Calculated properties

β-gallium oxide, Na at the Ga position (Na_Ga), charge -1, spin 1/2, on the Ga site with 6 O at a mean 2.00 Å, about C1 symmetry, nucleus: Ga with 4 O at 1.81 to 1.90 Å, 1.9 Å from the atom with the most spin by DD-PBE0 on HSE06 geometries (remark: the isotropic part lacks core polarization) => ⁶⁹Ga isotropic hyperfine coupling -79.8 MHz, dipolar hyperfine coupling T(⁶⁹Ga) (A∥ = A_iso + 2T) -1.89 MHz
wurtzite gallium nitride in P6₃mc, As at the N position (As_N), charge +1, spin 1/2, about C1 symmetry, nucleus: Ga with 3 N at 1.90 to 1.91 Å and 1 As at 2.36 Å, 2.36 Å from the atom with the most spin by PBEsol on HSE06 geometries (remark: the isotropic part lacks core polarization) => ⁶⁹Ga isotropic hyperfine coupling -34.3 MHz, dipolar hyperfine coupling T(⁶⁹Ga) (A∥ = A_iso + 2T) 24.0 MHz
zinc-blende gallium arsenide, F at the As position (F_As), charge +1, spin 1/2, about Cs symmetry, nucleus: Ga with 3 As at 2.40 to 2.42 Å, 4.21 Å from the atom with the most spin by HSE (remark: this charge is never the stable one; the isotropic part lacks core polarization) => ⁶⁹Ga isotropic hyperfine coupling 30.7 MHz, dipolar hyperfine coupling T(⁶⁹Ga) (A∥ = A_iso + 2T) 14.9 MHz
IGZO in P2/m, N–N defect pair (N_O–N_O), Ga and Zn ordered in rows, charge +3, spin 1/2, on the O site with 2 Ga and 2 Zn at a mean 1.99 Å and the O site with 1 Ga and 3 In at a mean 2.15 Å, about Cs symmetry, nucleus: Ga with 3 O at 1.80 to 1.83 Å and 1 N at 1.98 Å, 2.47 Å from the atom with the most spin by PBEsol on HSE06 geometries (remark: the isotropic part lacks core polarization) => ⁶⁹Ga isotropic hyperfine coupling 312 MHz, dipolar hyperfine coupling T(⁶⁹Ga) (A∥ = A_iso + 2T) 27.2 MHz